First-principles data

compound; space group; method; remark; result
Sc₉Ti₂Ta₂C₁₁; P1, no. 1; DFT (r2SCAN); the magnetic order is undecided; "largest local moment 0.04 Bohr magnetons; μ_0M 0.04 T; magnitude of the spin polarization at the Fermi level 53 %"
Hf3Pt3Sb4; I-43d; DFT (r2SCAN); -; atomic volume 20.8 Å^3/atom
BaBeSiO₂F₄; P-1, no. 2; DFT (r2SCAN); -; "density 3.63 g/cm3; energy above the lowest-energy combination of other phases 40 meV/atom; cohesive energy 5.78 eV/atom"
Lu₇Pd₆; Pmm2, no. 25; r2SCAN+rVV10; -; "density 11.51 g/cm3; energy above the lowest-energy combination of other phases 59 meV/atom; cohesive energy 5.34 eV/atom; D(E_F) 0.52 per eV per atom"
CdHfN2; R-3m; r2SCAN+rVV10; -; incompressibility 200 GPa
BaIr₂As₂; I4/mmm, no. 139; r2SCAN+rVV10; -; magnetic moment per atom 0.00 μ_B/atom
Au₃Ti₈N₆; R-3m, no. 166; DFT (r2SCAN); with spin-orbit coupling; energy above the lowest-energy combination of other phases 32 meV/atom
MgNi₈Pt₁₉Ag₈; P-3m1, no. 164; DFT (r2SCAN); -; atomic volume 14.8 Å^3/atom